Formula, Space group, System, Functional, Remark, Substitutional energy [eV]
SnTi3, "Pm-3m, #221", "Ba dopant on a Ti site, 1 in 24", r2SCAN, -, 3.14
purple gold (AuAl2), -, "Si dopant on an Al site, 1 in 16", PET-OMat-S (machine-learned potential), -, 0.74
L12 trinickel silicide, -, "Rh dopant on a Ni site, 1 in 24", PBEsol, -, 0.30
LaYIrZn, F-43m, "Ba substituting for La, 1 in 8", HSE06, doubtful: it includes the strain energy of another functional's geometry, 1.61
Sn3O4, P21/c, "As substituting for O (site 1 of 2), 1 in 16", r2SCAN+D3(BJ), -, 5.47
Hg3MgSe2Te2, "Cmm2, #35", "As dopant on a Se site, 1 in 8", PBEsol, -, 1.36
rocksaline MgMoN2, -, "Sb dopant on a Mg site, 1 in 8", r2SCAN, -, 7.83
AlInSb2, "R3m, #160", "Si dopant on an Al site (site 2 of 2), 1 in 8", PBEsol, -, 1.27
Ir2LaO2P2Y, "P4mm, #99", "Se dopant on a P site (site 1 of 2), 1 in 8", PBEsol, -, 1.07
FeIr3, "P4/mmm, #123", "Pd dopant on a Fe site, 1 in 8", OFR2, doubtful: it includes the strain energy of another functional's geometry, 0.82
As2Ga4PSb, "Pm, #6", "Si dopant on an As site (site 1 of 2), 1 in 8", r2SCAN+SOC, doubtful: it includes the strain energy of another functional's geometry, 1.26
BaYP2O8, P-3m1, "Cl substituting for O (1-fold site), 1 in 24", SevenNet-0 (machine-learned potential), -, -0.57